Relaxed structures from a DFT study of N on O's site near the interface of Al2O3 on Al0.25Ga0.75N(0001)

They can include metastable forms and reference structures, such as a clean host or a free molecule. Learned potentials proposed many of the starting structures, and made any amorphous part.

A periodic cell (Al71Ga56H4N76O78, charge +1), relaxed in r2SCAN:
285
Lattice="11.4785 0 0 -0.4415 11.47 0 -0.3357 -0.4538 23.5157" pbc="T T T"
N 3.479 0.89 0.031
N 5.562 3.179 0.058
N 2.517 4.008 0.138
N 10.932 4.805 0.088
N 7.818 5.494 0.085
N 0.793 10.092 0.062
N 0.344 1.688 0.199
N 8.702 2.396 0.162
N 4.69 6.294 0.225
N 6.903 8.588 0.182
N 3.928 9.325 0.242
N 6.523 0.161 0.32
N 1.718 7.084 0.276
N 10.032 7.846 0.286
N 9.112 10.914 0.322
Al 5.164 1.457 0.74
Ga 2.167 2.184 0.732
Ga 10.46 3.019 0.737
Ga 7.333 3.717 0.706
Ga 4.307 4.466 0.787
Ga 1.194 5.26 0.801
Ga 9.56 6.007 0.795
Ga 6.521 6.766 0.794
Ga 0.336 8.352 0.844
Ga 2.554 10.623 0.764
Ga 10.949 11.343 0.807
Al 8.275 0.71 0.88
Al 3.463 7.578 0.853
Ga 8.659 9.082 0.884
Al 5.648 9.833 0.855
N 5.16 1.392 2.684
N 2.14 2.171 2.708
N 10.503 2.973 2.7
N 7.385 3.726 2.701
N 4.302 4.491 2.744
N 6.508 6.798 2.748
N 3.382 7.56 2.741
N 5.646 9.888 2.746
N 2.541 10.666 2.727
N 8.231 0.677 2.761
N 1.223 5.305 2.76
N 9.599 6.016 2.758
N 0.378 8.306 2.791
N 8.714 9.085 2.806
N 10.939 11.371 2.751
Al 6.493 0.178 3.34
Al 3.43 0.931 3.34
Ga 5.626 3.193 3.331
Ga 2.531 3.978 3.349
Ga 0.351 1.7 3.353
Ga 8.726 2.472 3.351
Ga 10.935 4.748 3.38
Ga 7.823 5.503 3.361
Ga 4.737 6.285 3.364
Al 1.666 7.045 3.379
Ga 10.057 7.805 3.385
Ga 6.942 8.579 3.406
Ga 3.858 9.362 3.354
Ga 0.796 10.112 3.397
Ga 9.155 10.884 3.388
N 6.515 0.173 5.244
N 3.395 0.895 5.26
N 0.305 1.721 5.317
N 8.778 2.475 5.314
N 5.638 3.216 5.292
N 2.534 3.978 5.307
N 10.919 4.706 5.346
N 7.805 5.545 5.32
N 4.787 6.314 5.326
N 1.656 7.034 5.282
N 10.028 7.837 5.341
N 3.833 9.382 5.309
N 0.817 10.121 5.348
N 9.166 10.832 5.345
N 6.984 8.558 5.362
Ga 8.283 0.678 5.916
Ga 5.169 1.427 5.894
Ga 2.09 2.192 5.947
Al 10.498 2.957 5.948
Ga 7.414 3.734 5.92
Ga 4.31 4.507 5.9
Ga 9.599 6.026 5.928
Al 6.525 6.805 5.918
Ga 3.418 7.578 5.926
Ga 0.34 8.322 5.946
Al 8.727 9.082 5.937
Ga 5.628 9.861 5.916
Al 2.543 10.629 5.924
Ga 11.382 -0.085 5.958
Ga 1.213 5.256 5.958
N 5.161 1.444 7.846
N 6.532 6.805 7.815
N 8.747 9.092 7.841
N 2.564 10.602 7.827
N -0.06 -0.053 7.922
N 8.291 0.705 7.876
N 2.058 2.231 7.936
N 10.499 2.904 7.863
N 7.445 3.702 7.881
N 4.265 4.496 7.851
N 1.247 5.226 7.944
N 9.616 6.013 7.876
N 3.425 7.617 7.889
N 0.348 8.306 7.904
N 5.585 9.867 7.871
Ga 5.634 3.233 8.426
Ga 4.758 6.299 8.426
Ga 6.51 0.192 8.475
Ga 3.398 0.917 8.495
Al 0.329 1.688 8.539
Al 8.753 2.443 8.463
Al 2.566 3.974 8.494
Ga 10.904 4.717 8.512
Ga 7.842 5.526 8.484
Ga 1.675 7.043 8.535
Ga 10.056 7.791 8.52
Ga 6.959 8.612 8.46
Al 3.853 9.375 8.469
Ga 0.803 10.092 8.534
Ga 9.191 10.882 8.5
N 6.476 0.21 10.428
N 8.784 2.455 10.354
N 5.618 3.266 10.366
N 2.647 3.987 10.427
N 7.819 5.544 10.448
N 4.771 6.278 10.359
N 6.927 8.692 10.414
N 3.856 9.414 10.372
N 9.211 10.879 10.45
N 3.382 0.881 10.47
N 0.31 1.683 10.499
N 10.867 4.69 10.485
N 1.7 7.014 10.54
N 10.062 7.761 10.474
N 0.846 10.044 10.502
Ga 7.421 3.711 10.909
Ga 5.146 1.501 10.99
Ga 2.1 2.21 11.032
Al 4.4 4.547 10.968
Ga 1.209 5.184 10.951
Ga 6.505 6.862 10.993
Ga 3.508 7.607 10.981
Ga 8.746 9.108 11.017
Al 5.59 9.94 10.967
Ga 8.279 0.678 11.074
Al 10.458 2.923 11.055
Al 2.548 10.595 11.1
Ga -0.065 -0.183 11.172
Ga 9.555 6.011 11.194
Ga 0.338 8.263 11.164
H 8.261 0.643 12.608
O 7.383 3.387 12.747
O 4.807 4.737 12.734
O 5.329 10.032 12.717
O 4.805 1.975 12.822
O 0.964 4.945 12.795
O 6.577 7.306 12.806
O 3.994 7.536 12.803
O 9.031 8.959 12.848
O 10.432 2.935 12.892
O 2.562 10.763 12.892
O 1.943 2.376 12.987
O -0.275 10.753 12.987
O 9.086 6.125 13.062
O 0.237 7.898 13.063
Al 5.751 3.347 13.616
Al 8.161 7.63 13.607
Al 5.371 8.481 13.631
Al 0.58 3.393 13.652
Al 4.095 6.033 13.71
Al 8.787 2.915 13.792
Al 0.89 6.408 13.809
Al 4.118 10.826 13.874
Al 3.406 2.102 13.954
Al 10.555 9.226 13.957
Al 1.129 11.149 14.161
O 2.496 6.11 14.527
O 8.734 1.328 14.628
O 5.597 0.442 14.838
O 4.229 3.437 14.826
O 6.874 8.548 14.795
O 3.18 0.605 14.941
Al 9.45 5.798 14.85
O 4.284 9.344 14.873
O 0.481 0.875 15.029
O -0.213 5.769 14.976
O 9.469 7.677 15.049
O 6.796 2.948 15.071
O 9.124 4.056 15.059
O 0.668 9.682 15.122
O 9.448 10.24 15.102
Al 10.2 0.481 15.245
O 4.876 6.532 15.239
O 0.816 3.438 15.41
Al 7.104 1.111 15.455
O 7.535 5.902 15.617
Al 7.989 9.562 15.838
Al 3.184 6.485 16.137
Al 6.476 7.263 16.106
Al 7.53 4.171 16.202
Al 4.58 0.78 16.379
O 7.272 11.037 16.418
Al -0.011 4.807 16.475
Al 0.561 1.967 16.572
Al 4.379 3.815 16.564
Al 3.978 9.122 16.59
N 2.477 8.05 16.704
O 10.335 1.311 16.774
Al 0.945 9.087 16.768
O 9.765 5.73 16.906
O 6.197 1.401 17.049
Al 9.531 7.525 17.029
O 7.89 8.232 17.03
O 3.806 2.245 17.117
O 5.939 4.39 17.227
O 3.234 5.065 17.194
O 5.263 7.993 17.253
O 10.723 8.811 17.311
O 3.989 10.732 17.337
O -0.176 3.421 17.59
O 8.514 3.736 17.67
O 0.31 6.154 17.69
Al 7.171 0.313 17.952
O 1.524 1.336 17.991
Al 9.629 2.402 17.966
O 1.543 9.845 18.337
O 8.495 1.142 18.652
Al 9.009 5.244 18.672
Al 3.23 2.227 18.794
O 9.562 7.097 18.919
Al 5.86 4.529 19.047
Al 5.034 7.607 18.98
Al 10.281 9.264 19.006
Al 1.523 -0.07 19.11
O 5.914 10.735 19.117
O 2.088 3.597 19.186
Al 2.957 5.185 19.209
O 4.643 5.917 19.234
O 8.673 10.056 19.204
O -0.632 10.954 19.214
O 1.777 6.546 19.346
O 3.734 8.782 19.281
Al 4.099 10.611 19.261
Al 0.27 3.359 19.382
O 3.386 0.543 19.494
O 10.567 2.052 19.491
O 4.737 3.203 19.514
Al -0.206 6.533 19.511
Al 1.935 8.382 19.453
Al 9.833 0.408 19.584
O 10.534 4.766 19.593
O 7.466 5.086 19.612
Al 7.11 9.602 19.723
O 6.486 8.012 19.805
O 0.117 8.369 19.843
O 1.578 -0.343 21.032
O 6.672 1.99 21.221
O 0.544 3.522 21.23
O 3.032 5.039 21.162
O 3.976 10.542 21.214
O 9.264 0.531 21.3
O 2.021 8.583 21.301
Al 5.19 2.855 21.438
O 5.745 4.672 21.445
O 10.847 6.305 21.394
O 3.387 2.214 21.451
O 8.887 3.757 21.498
O 7.246 9.655 21.495
Al 3.167 0.387 21.573
Al 7.546 5.03 21.555
O 8.005 6.821 21.606
O 4.798 7.546 21.574
O 10.041 9.2 21.564
Al 0.476 9.518 21.633
Al 10.565 4.488 21.654
Al 8.293 2.035 21.783
Al 2.225 3.567 21.776
Al 6.616 7.978 21.753
Al 4.434 5.811 21.883
Al 3.641 8.915 21.887
Al 9.641 7.442 21.957
Al 8.752 10.388 22.02
H 0.009 1.213 22.693
H 6.209 -0.306 22.809
H 1.335 6.648 22.77

A periodic cell (Al71Ga56H4N76O78, charge +2, net moment 1 μB), relaxed in r2SCAN:
285
Lattice="11.4785 0 0 -0.4415 11.47 0 -0.3357 -0.4538 23.5157" pbc="T T T"
N 3.469 0.872 0.015
N 5.552 3.17 0.022
N 0.775 10.067 0.046
N 2.508 3.992 0.123
N 10.926 4.782 0.134
N 7.81 5.481 0.057
N 0.334 1.67 0.195
N 8.697 2.391 0.159
N 4.684 6.276 0.201
N 6.885 8.577 0.186
N 6.513 0.152 0.316
N 1.71 7.066 0.281
N 10.006 7.837 0.326
N 3.919 9.311 0.252
N 9.095 10.905 0.322
Al 5.154 1.446 0.728
Ga 2.158 2.168 0.726
Ga 7.324 3.707 0.698
Ga 10.454 2.989 0.762
Ga 4.298 4.45 0.776
Ga 1.2 5.242 0.821
Ga 9.541 5.989 0.818
Ga 6.511 6.751 0.788
Ga 2.539 10.608 0.762
Ga 10.936 11.326 0.802
Al 8.262 0.705 0.882
Al 3.458 7.558 0.854
Ga 0.326 8.333 0.854
Ga 8.634 9.082 0.906
Al 5.637 9.826 0.864
N 5.153 1.384 2.668
N 2.134 2.158 2.697
N 10.497 2.956 2.708
N 7.376 3.716 2.686
N 4.296 4.478 2.728
N 6.5 6.784 2.737
N 3.377 7.544 2.737
N 5.638 9.878 2.746
N 2.531 10.654 2.718
N 10.931 11.357 2.743
N 8.223 0.669 2.757
N 1.22 5.29 2.766
N 9.589 6.001 2.765
N 0.372 8.291 2.792
N 8.701 9.077 2.817
Al 6.484 0.17 3.334
Al 3.424 0.919 3.33
Ga 8.716 2.463 3.349
Ga 5.619 3.182 3.322
Ga 2.529 3.962 3.347
Ga 3.849 9.349 3.348
Ga 0.348 1.683 3.351
Ga 10.93 4.734 3.382
Ga 7.811 5.491 3.362
Ga 4.732 6.27 3.359
Al 1.663 7.032 3.379
Ga 10.048 7.795 3.384
Ga 6.93 8.566 3.406
Ga 0.788 10.099 3.394
Ga 9.147 10.877 3.388
N 6.51 0.163 5.233
N 3.393 0.883 5.248
N 0.304 1.709 5.311
N 8.774 2.466 5.306
N 5.635 3.205 5.28
N 2.534 3.965 5.301
N 10.917 4.695 5.343
N 7.8 5.534 5.315
N 4.784 6.301 5.318
N 1.654 7.022 5.278
N 10.025 7.826 5.336
N 3.828 9.37 5.3
N 0.814 10.11 5.34
N 9.164 10.823 5.34
N 6.979 8.546 5.358
Ga 11.38 -0.096 5.949
Ga 8.279 0.668 5.903
Ga 5.167 1.417 5.881
Ga 2.09 2.179 5.936
Al 10.495 2.946 5.938
Ga 7.41 3.723 5.909
Ga 4.309 4.494 5.891
Ga 1.212 5.243 5.948
Ga 9.596 6.014 5.918
Al 6.52 6.793 5.911
Ga 3.416 7.565 5.917
Ga 0.338 8.311 5.935
Al 8.724 9.072 5.927
Ga 5.624 9.852 5.902
Al 2.54 10.617 5.912
N 5.164 1.435 7.832
N 4.268 4.483 7.843
N 6.53 6.794 7.807
N 8.748 9.084 7.831
N 2.565 10.591 7.815
N -0.058 -0.063 7.912
N 8.291 0.696 7.86
N 2.062 2.219 7.925
N 10.499 2.893 7.853
N 7.446 3.693 7.868
N 1.248 5.214 7.934
N 9.616 6.003 7.866
N 3.426 7.605 7.881
N 0.35 8.296 7.892
N 5.585 9.857 7.855
Al 8.75 2.432 8.444
Ga 5.64 3.221 8.412
Ga 4.757 6.286 8.411
Ga 6.959 8.604 8.436
Al 3.855 9.365 8.449
Ga 6.513 0.181 8.454
Ga 3.405 0.905 8.474
Al 0.331 1.678 8.518
Al 2.567 3.964 8.476
Ga 10.904 4.707 8.493
Ga 7.843 5.515 8.464
Ga 1.675 7.032 8.517
Ga 10.058 7.782 8.501
Ga 0.805 10.081 8.516
Ga 9.191 10.878 8.477
N 8.779 2.441 10.334
N 6.483 0.196 10.404
N 5.635 3.252 10.355
N 2.651 3.977 10.412
N 7.822 5.537 10.432
N 4.771 6.263 10.35
N 6.932 8.684 10.393
N 3.862 9.404 10.354
N 9.215 10.88 10.429
N 3.398 0.868 10.454
N 0.318 1.677 10.482
N 10.868 4.681 10.471
N 1.703 7.003 10.527
N 10.07 7.754 10.46
N 0.851 10.033 10.487
Ga 7.435 3.704 10.898
Al 4.408 4.523 10.94
Ga 1.211 5.176 10.931
Ga 3.508 7.6 10.947
Al 5.595 9.933 10.94
Ga 5.165 1.486 10.966
Ga 2.116 2.195 10.99
Al 10.45 2.91 11.017
Ga 6.508 6.856 10.954
Ga 8.754 9.107 10.971
Ga -0.059 -0.186 11.137
Ga 8.279 0.668 11.06
Ga 0.347 8.251 11.15
Al 2.554 10.584 11.075
Ga 9.557 6.006 11.162
H 8.231 0.634 12.594
O 4.817 4.687 12.716
O 5.335 10.035 12.697
O 4.872 1.954 12.814
O 7.441 3.431 12.757
O 0.961 4.93 12.779
O 6.563 7.309 12.772
O 3.998 7.548 12.778
O 9.039 8.976 12.811
O 10.429 2.909 12.851
O 2.572 10.75 12.872
O 1.993 2.345 12.962
O 9.055 6.146 13.044
O -0.264 10.762 12.961
O 0.249 7.888 13.066
Al 0.594 3.34 13.543
Al 8.141 7.669 13.547
Al 5.81 3.338 13.611
Al 4.139 6.028 13.621
Al 5.377 8.489 13.592
Al 8.822 2.933 13.826
Al 0.904 6.383 13.822
Al 3.465 2.082 13.923
Al 10.563 9.241 13.895
Al 4.13 10.825 13.851
Al 1.153 11.147 14.117
O 2.551 6.045 14.476
O 8.781 1.322 14.615
O 5.645 0.409 14.822
Al 9.405 5.881 14.807
O 6.874 8.526 14.777
O 3.231 0.587 14.911
O 4.329 3.351 14.867
O 4.271 9.319 14.853
O -0.244 5.797 14.966
O 9.427 7.711 15.049
O 0.518 0.812 15.05
O 6.94 2.965 15.058
O 9.372 4.061 15.113
O 0.677 9.708 15.102
O 9.46 10.229 15.068
Al 10.231 0.46 15.22
O 4.957 6.42 15.174
O 0.682 3.332 15.293
Al 7.157 1.071 15.433
O 7.577 5.831 15.589
Al 8.026 9.512 15.833
Al 3.359 6.225 16.043
Al 10.976 4.464 16.124
Al 6.508 7.21 16.066
Al 4.605 0.751 16.349
Al 7.494 4.163 16.286
O 7.296 10.993 16.417
Al 0.576 1.92 16.559
Al 4.437 3.689 16.624
Al 4.051 9.131 16.573
O 1.376 7.656 16.686
N 2.705 7.819 16.659
O 10.339 1.289 16.759
Al 0.638 9.3 16.787
O 6.23 1.396 17.006
O 9.866 5.779 16.98
O 7.855 8.163 17.029
Al 9.507 7.515 17.052
O 3.808 2.152 17.155
O 3.267 4.931 17.19
O 5.259 7.935 17.203
O 5.957 4.359 17.283
O 3.992 10.714 17.316
O 10.516 8.932 17.366
O -0.173 3.427 17.534
O 8.571 3.728 17.654
Al 7.178 0.296 17.935
O 1.49 1.295 17.99
Al 9.629 2.358 17.963
O 1.511 9.808 18.269
O 8.493 1.131 18.647
Al 9.078 5.248 18.64
Al 3.242 2.205 18.839
Al 5.02 7.592 18.948
O 9.653 7.177 18.98
Al 1.493 -0.1 19.116
Al 5.849 4.54 19.133
Al 10.164 9.213 19.133
O 5.873 10.757 19.103
O 2.079 3.576 19.183
Al 2.875 5.203 19.206
O 4.583 5.917 19.213
O 1.6 6.526 19.241
O 3.687 8.751 19.193
O -0.665 10.916 19.246
Al 0.266 3.385 19.35
O 8.601 10.081 19.255
Al 4.073 10.589 19.255
O 3.357 0.501 19.487
O 10.567 2.067 19.478
O 4.746 3.166 19.517
O 10.639 4.86 19.507
Al 1.9 8.35 19.469
Al 9.823 0.407 19.602
O 7.511 5.111 19.577
Al -0.22 6.585 19.758
O 6.449 8.031 19.794
Al 7.038 9.634 19.763
O 0.116 8.427 19.938
O 1.576 -0.384 21.021
O 3.001 5.044 21.14
O 6.693 2.01 21.201
O 0.526 3.537 21.219
O 3.963 10.504 21.191
O 9.261 0.536 21.31
O 2.037 8.538 21.302
O 3.366 2.194 21.417
Al 5.191 2.829 21.441
O 5.746 4.683 21.355
O 8.915 3.766 21.471
Al 7.558 5.035 21.54
O 10.789 6.284 21.492
O 9.967 9.177 21.545
O 7.176 9.675 21.523
Al 3.155 0.36 21.57
O 7.971 6.834 21.597
O 4.78 7.537 21.561
Al 0.472 9.488 21.63
Al 8.301 2.041 21.789
Al 2.213 3.556 21.766
Al 10.571 4.453 21.757
Al 6.581 7.981 21.769
Al 4.416 5.801 21.863
Al 3.635 8.897 21.913
Al 9.575 7.448 22.024
Al 8.706 10.39 22.025
H -0.011 1.197 22.689
H 6.208 -0.327 22.806
H 1.341 6.63 22.776

A periodic cell (Al71Ga56H4N76O78, charge +2, net moment 1 μB), relaxed in r2SCAN:
285
Lattice="11.4785 0 0 -0.4415 11.47 0 -0.3357 -0.4538 23.5157" pbc="T T T"
N 3.471 0.858 0.019
N 5.552 3.162 0.031
N 2.502 3.975 0.133
N 7.814 5.477 0.066
N 0.77 10.063 0.061
N 0.332 1.662 0.201
N 8.699 2.384 0.163
N 10.922 4.776 0.151
N 4.687 6.274 0.206
N 6.887 8.574 0.182
N 3.926 9.301 0.247
N 6.513 0.148 0.318
N 1.708 7.057 0.285
N 10.006 7.83 0.336
N 9.088 10.901 0.325
Al 5.152 1.438 0.731
Ga 2.158 2.152 0.733
Ga 7.324 3.701 0.7
Ga 10.453 2.981 0.77
Ga 4.294 4.443 0.775
Ga 1.2 5.234 0.825
Ga 9.541 5.985 0.829
Ga 6.514 6.746 0.791
Ga 2.541 10.599 0.763
Ga 10.931 11.321 0.808
Al 8.26 0.702 0.886
Al 3.458 7.553 0.853
Ga 0.327 8.328 0.86
Ga 8.635 9.079 0.91
Al 5.638 9.822 0.863
N 5.153 1.381 2.671
N 2.135 2.152 2.704
N 10.498 2.953 2.716
N 7.379 3.713 2.689
N 4.296 4.476 2.728
N 6.503 6.784 2.739
N 3.377 7.543 2.736
N 5.64 9.878 2.747
N 2.533 10.651 2.719
N 10.931 11.356 2.749
N 8.224 0.668 2.761
N 1.222 5.288 2.77
N 9.591 6 2.774
N 0.373 8.29 2.797
N 8.703 9.077 2.821
Al 6.486 0.171 3.336
Al 3.426 0.917 3.334
Ga 5.62 3.181 3.32
Ga 2.53 3.959 3.347
Ga 3.85 9.348 3.346
Ga 0.349 1.681 3.358
Ga 8.717 2.461 3.355
Ga 10.932 4.731 3.386
Ga 7.813 5.488 3.362
Ga 4.732 6.269 3.354
Al 1.664 7.03 3.38
Ga 10.05 7.795 3.387
Ga 6.932 8.567 3.408
Ga 0.79 10.099 3.395
Ga 9.147 10.878 3.392
N 6.514 0.17 5.235
N 3.397 0.887 5.253
N 0.307 1.711 5.318
N 8.778 2.467 5.313
N 5.638 3.209 5.277
N 2.535 3.967 5.301
N 10.92 4.695 5.347
N 7.805 5.535 5.313
N 4.783 6.304 5.311
N 1.655 7.026 5.279
N 10.029 7.829 5.339
N 3.828 9.375 5.298
N 0.818 10.115 5.343
N 9.168 10.828 5.344
N 6.983 8.551 5.359
Ga 8.282 0.67 5.909
Ga 5.17 1.423 5.885
Ga 2.092 2.184 5.941
Al 10.5 2.948 5.945
Ga 7.411 3.724 5.907
Ga 4.311 4.497 5.885
Ga 1.215 5.246 5.947
Ga 9.601 6.017 5.915
Al 6.521 6.793 5.898
Ga 3.418 7.571 5.911
Ga 0.343 8.318 5.936
Al 8.732 9.078 5.925
Ga 5.623 9.86 5.896
Al 2.543 10.622 5.915
Ga 11.385 -0.093 5.953
N 5.17 1.448 7.837
N 4.269 4.49 7.832
N 6.531 6.794 7.787
N 8.763 9.096 7.83
N 5.583 9.871 7.846
N 2.568 10.604 7.82
N -0.049 -0.056 7.92
N 8.297 0.699 7.87
N 2.063 2.228 7.932
N 10.505 2.898 7.864
N 7.449 3.697 7.865
N 1.252 5.225 7.932
N 9.626 6.01 7.863
N 3.427 7.617 7.872
N 0.357 8.314 7.895
Al 8.752 2.44 8.447
Ga 5.639 3.239 8.416
Ga 7.847 5.521 8.447
Ga 4.754 6.293 8.396
Ga 6.959 8.607 8.39
Al 3.857 9.374 8.45
Ga 6.513 0.19 8.459
Ga 3.411 0.919 8.477
Al 0.338 1.682 8.53
Al 2.572 3.975 8.476
Ga 10.914 4.715 8.496
Ga 1.678 7.044 8.511
Ga 10.071 7.787 8.492
Ga 0.815 10.095 8.529
Ga 9.205 10.891 8.487
N 8.781 2.453 10.336
N 4.763 6.278 10.323
N 6.938 8.681 10.325
N 6.482 0.204 10.415
N 5.631 3.286 10.362
N 2.651 3.997 10.408
N 7.829 5.547 10.405
N 3.865 9.416 10.352
N 3.406 0.895 10.455
N 0.323 1.673 10.504
N 10.881 4.691 10.479
N 1.693 7.024 10.515
N 10.085 7.764 10.459
N 0.873 10.051 10.519
N 9.241 10.892 10.455
Ga 7.437 3.724 10.892
Ga 1.224 5.201 10.932
Ga 6.5 6.861 10.907
Ga 8.733 9.104 10.894
Al 5.619 9.91 10.915
Ga 5.169 1.521 10.966
Ga 2.121 2.219 10.996
Al 10.455 2.92 11.015
Al 4.398 4.562 10.966
Ga 3.502 7.605 10.952
Ga 8.281 0.679 11.062
Ga 9.554 6.011 11.147
Ga 0.36 8.267 11.148
Al 2.586 10.614 11.093
Ga -0.027 -0.192 11.191
H 8.231 0.669 12.596
O 4.759 4.752 12.741
O 6.539 7.312 12.692
O 8.941 8.975 12.739
O 5.432 9.934 12.661
O 4.861 2.033 12.814
O 10.434 2.952 12.843
O 7.44 3.471 12.752
O 1.04 5 12.796
O 3.859 7.511 12.771
O 1.976 2.413 12.949
O 2.671 10.857 12.889
O 9.035 6.151 13.018
O 0.214 7.931 13.131
O -0.143 10.634 13.087
Al 0.588 3.411 13.538
Al 8.068 7.652 13.494
Al 5.801 3.419 13.605
Al 4.039 6.05 13.749
Al 5.305 8.348 13.657
Al 4.318 10.862 13.704
Al 8.818 2.932 13.811
Al 10.384 9.179 13.754
Al 3.45 2.197 13.915
Al 0.88 6.423 13.867
Al 1.328 11.15 14.262
O 8.809 1.318 14.6
O 2.485 6.154 14.66
O 6.931 8.567 14.721
O 4.249 9.435 14.742
O 5.662 0.477 14.769
Al 9.367 5.864 14.786
O 4.288 3.503 14.863
O -0.288 5.715 14.916
O 5.13 6.779 14.891
O 3.215 0.79 14.963
O 6.92 2.972 15.041
O 9.433 7.706 15.001
O 9.52 10.187 15.046
O 9.341 4.039 15.109
Al 10.242 0.43 15.243
O 0.545 0.67 15.151
O 0.641 3.268 15.283
Al 7.174 1.092 15.409
O 7.565 5.814 15.554
O 1.612 9.837 15.573
Al 8.034 9.508 15.799
Al 6.509 7.217 15.971
Al 10.92 4.414 16.111
Al 3.327 9.561 16.179
Al 4.597 0.882 16.315
Al 7.438 4.161 16.285
Al 2.599 6.446 16.409
O 7.344 11.011 16.374
Al 0.582 1.877 16.58
Al 4.301 3.868 16.616
O 10.325 1.285 16.763
O 1.237 7.41 16.786
N 3.858 7.825 16.81
Al 0.734 9.047 16.911
O 6.245 1.399 16.984
O 9.824 5.766 16.951
Al 9.51 7.513 17.029
O 7.825 8.15 16.993
O 3.817 2.279 17.162
O 5.884 4.419 17.262
O 3.094 5.016 17.282
O 5.19 7.736 17.268
O 10.513 8.963 17.318
O 3.889 10.828 17.254
O -0.178 3.413 17.535
O 8.53 3.713 17.644
Al 7.174 0.271 17.896
O 1.51 1.276 18.005
Al 9.599 2.346 17.965
O 1.561 9.725 18.357
O 8.475 1.102 18.645
Al 9.056 5.243 18.618
Al 3.243 2.191 18.84
O 9.652 7.187 18.944
O 5.849 10.705 19.026
Al 1.506 -0.131 19.122
Al 5.838 4.514 19.127
Al 4.987 7.537 19.108
Al 10.165 9.203 19.106
O 2.065 3.532 19.247
O 8.601 10.065 19.246
Al 4.042 10.556 19.176
O -0.659 10.9 19.237
Al 2.849 5.161 19.289
O 4.559 5.861 19.293
O 3.682 8.71 19.264
Al 0.243 3.373 19.359
O 1.598 6.483 19.355
O 3.359 0.486 19.49
O 10.544 2.056 19.474
O 4.753 3.141 19.547
O 10.616 4.855 19.484
Al 1.896 8.299 19.541
Al 9.82 0.387 19.594
O 7.497 5.098 19.573
Al 7.03 9.629 19.743
Al -0.24 6.567 19.758
O 6.484 8.01 19.776
O 0.094 8.404 19.951
O 1.573 -0.398 21.029
O 6.69 1.978 21.217
O 0.499 3.525 21.233
O 2.996 5.007 21.193
O 3.966 10.489 21.181
O 9.262 0.523 21.306
O 3.365 2.168 21.437
Al 5.19 2.808 21.449
O 5.756 4.659 21.384
O 2.016 8.521 21.354
O 8.907 3.754 21.477
Al 7.556 5.024 21.546
O 10.763 6.262 21.49
O 4.787 7.519 21.524
O 7.165 9.675 21.507
Al 3.165 0.338 21.563
O 7.971 6.824 21.6
O 9.96 9.171 21.568
Al 0.456 9.486 21.648
Al 8.3 2.025 21.793
Al 2.196 3.516 21.775
Al 10.556 4.441 21.781
Al 6.594 7.978 21.771
Al 4.425 5.774 21.871
Al 3.634 8.894 21.906
Al 9.573 7.441 22.035
Al 8.696 10.382 22.027
H -0.013 1.19 22.695
H 6.206 -0.326 22.808
H 1.341 6.623 22.78
